V8W (space group I4/mmm), (101) surface, 11.3 Å film | SG4 (remark: doubtful: it includes the strain energy of another functional's geometry) | surface energy 3.0 J/m²
AgGaSe2 (space group P-4m2) | HSEsol | calculated widest gap near the Fermi level 0.793 eV | calculated gap between filled and empty levels 0.793 eV [measured: AgGaSe2 (chalcopyrite, I-42d): band gap 1.8 eV (298 K)]
cubic La6In2N (space group Fm-3m) | HSE06 | density of states within about 0.2 eV of the Fermi level 0.477 states/eV per atom
trigonal BaFeO6I (space group P312), (11-20) face, 5.2 Å film | HSE06 (remark: not the ground state; doubtful: the cell isn't fully relaxed) | calculated band gap 2.3 eV
VNCl4 (space group P-1), neutral Cl-on-N antisite, 36-atom cell | r2SCAN+D3(BJ) | mean outward shift of the defect site's first shell of neighbours 0.345 Å | largest shift of a host atom 0.420 Å
TiAl3-type Pd3In (space group I4/mmm), point defect Ca_{Pd} (site 2 of 2), 1 in 24 | WC (remark: doubtful: it includes the strain energy of another functional's geometry) | substitution energy -0.4 eV
rhombohedral AuCrTe2 (space group R-3m), (11-20) face, 9.9 Å film | r²SCAN | mean distance to the nearest neighbour 2.611 Å | distance between the film's outermost nuclei 7.995 Å | shortest distance between two atoms 2.562 Å
RbEuS2O8 (space group C2/c), neutral S vacancy, 48-atom cell, from the pure elements | r²SCAN | formation energy 10.2 eV
monoclinic Mg3SeTe2 (space group Cc), (010) face, 13.3 Å film | mTASK | electron affinity 1.5 eV
trigonal Sc3ZnAl3Ge2 (space group P31m), point defect Sn_{Ge}, 1 in 6 | SCAN+rVV10 | density of states within about 0.4 eV of the Fermi level 0.448 states/eV per atom
triclinic AgPS4 (space group P-1), neutral point defect V_{Ag} (site 2 of 2), 36-atom cell | HSE06+D3(BJ) | calculated gap between filled and empty levels 1.252 eV | net spin moment of the cell 1 μB | largest spin moment on one atom 0.267 μB
triclinic Pd7Cu4In (space group P-1) | r²SCAN (remark: doubtful: the average over energy may be far from the value at the Fermi level itself, and can even change the other way) | density of states within about 0.4 eV of the Fermi level 0.521 states/eV per atom
tetragonal Ti5RhSb2 (space group I4/mcm), (101) face, 11.5 Å film | PBEsol | surface energy 1.7 J/m²
CoNi4Cu3 (space group P3m1), Ag substituting for Cu (next to 3 Co and 9 Cu), 16.7% Ag | r²SCAN (remark: doubtful: differences from other cells or methods may come from unequal k-meshes, smearings or other settings) | net spin moment of the cell 8.737 μB
CsRbBi2S4 (space group C2), (100) surface, 19.6 Å film | mBEEF | calculated smallest direct gap 2.212 eV
triclinic SrAg2BiF8 (space group P-1), neutral point defect Bi_{Ag}, 36-atom cell | HISS | density of states within about 0.4 eV of the Fermi level 0.324 states/eV per atom
orthorhombic YSnSe2O (space group Cmme), point defect Gd_{Y}, 1 in 6 | r2SCAN+D3(BJ) (remark: doubtful: it includes the strain energy of another functional's geometry) | substitution energy 0.2 eV
orthorhombic BaCuSnSb (space group Cmcm), (100) face, 11.8 Å film | PBEsol | work function 3.4 eV
rhombohedral Ta2Mo3 (space group R-3m) | EAM (force field) | bulk modulus 231 GPa
rhombohedral Mg2Fe3P (space group R-3m), point defect Ru_{Fe}, 1 in 12 | HISS (remark: not the ground state) | density of states within about 0.4 eV of the Fermi level 0.254 states/eV per atom | spin polarisation near the Fermi level 8.93 % | net spin moment of the cell 30.07 μB | largest spin moment on one atom 3.031 μB
monoclinic Be2HgZnSe4 (space group Cm), (010) face, 3.9 Å film | PBEsol | ionization potential 6.1 eV
tetragonal La2Pd3AuAs4 (space group P-4m2), neutral point defect Au_{Pd} (4-fold site), 30-atom cell, from the pure elements | HSE06 (remark: doubtful: it includes the strain energy of another functional's geometry) | formation energy 1.0 eV
monoclinic Pd4Cu3In2 (space group C2/m), neutral point defect Cu_{In}, 36-atom cell, from the pure elements | r²SCAN | formation energy 1.2 eV
tetragonal TiNiAl2 (space group P4/mmm), neutral point defect Ti_{Ni}, 32-atom cell | vdW-DF3-opt2 | density of states within about 0.4 eV of the Fermi level 0.637 states/eV per atom